Formula	Space group	Case	Functional	Remark	Isotropic component of the germanium-73 hyperfine tensor [MHz]	b(⁷³Ge) (hyperfine tensor with A∥ = a + 2b) [MHz]
rutile GeO2	-	aluminum–gallium defect pair (Al_Ge–Ga_Ge), charge 0, spin 1, about Cs symmetry, nucleus: Ge with 6 O at 1.83 to 1.95 Å, 1.95 Å from the atom with the most spin	HSE06	the isotropic part lacks core polarization	4.38	0.15
diamond-cubic Ge	Fd-3m	Au on Ge's site, at the measured lattice, charge 0, spin 1/2, about Cs symmetry, nucleus: Ge with 4 Ge at 2.43 to 2.46 Å, 4.73 Å from the atom with the most spin, mean of 2 alike	DD-PBE0 on HSE06 geometries	sensitive to the k-mesh; rough, as it's sensitive to the k-mesh; the isotropic part lacks core polarization	-4.97	-1.00
zinc-blende Si0.5Ge0.5	-	cobalt substitutional on silicon (Co_Si), an ordered alloy, charge 0, spin 1/2, about C3v symmetry, nucleus: Ge with 1 Co at 2.35 Å and 3 Si at 2.40 Å, 2.35 Å from the atom with the most spin	r2SCAN on HSE06 geometries	may be spin-contaminated; the isotropic part lacks core polarization	-33.8	-3.56